* amorphous SiO2 with 4.1×10¹⁴ OH/cm², reaction O-H* + HfCl4 → O-HfCl3* + HCl at a full inhibitor layer of HCOOH (bound by HCOOH + OH* → CHO2* + H2O; 4.1 per nm²), less one molecule per cell,, lateral cell area 1.45 nm², under 10 Pa of gas: transition-state theory on r2SCAN+rVV10 (remark: not checked against measurements; one patch of a glass that a learned potential made; the slab has a lower form; with estimated vibrations) log10 of the desorption rate constant of the gaseous product in s⁻¹ at 250 °C 12.0, log10 of the reactive sticking probability at 250 °C 0.0